First-principles data

## Fe₂RhRuP₄ [Pm]
r2SCAN results
mean bond length between the Rh site and its 6 nearest neighbours: 2.431 Å